formula  system  theory  remark  ΔBE(Al 2p) vs. defect-free bulk [eV]
sapphire (Al2O3)  F_O–N_O complex, charge 0, atom: Al with 4 O at 1.80 to 2.00 Å, 1 N at 1.88 Å and 1 F at 2.26 Å, 1.9 Å from the defect  PBEsol ΔSCF on r2SCAN geometries  such values missed their lab check, which had only other elements  -0.39